First-principles data

Ti solute at the (10-13)[1-210] symmetrical tilt grain boundary in hcp Ru (site of lowest segregation energy, one solute atom per 0.67 nm²) was studied in r2SCAN, where its distance between the titanium solute and its closest ruthenium neighbor equals 2.71 angstrom, its Bader partial charge of the Ti impurity atom equals 1.47 e and its Voronoi volume VV of solute Ti equals 15.0 Å3.